First-principles data

Task: estimate the PBEsol on HSE06 geometries result for Zr-site Mo in monoclinic zirconia [P2_1/c] (charge 0, spin 1, about C1 symmetry, nucleus: Zr with 7 O at 2.05 to 2.28 Å, 3.43 Å from the atom with the most spin) (remark: hardly checked against measurements for such a metal; the isotropic part lacks core polarization).
Answer: axial ⁹¹Zr hyperfine coupling b (A∥ = a + 2b) -0.51 MHz